First-principles data

Crystal, Symmetry, Theory, Computed smallest direct gap [eV]
trigonal AlBNAs, P3m1, HSE06, 1.237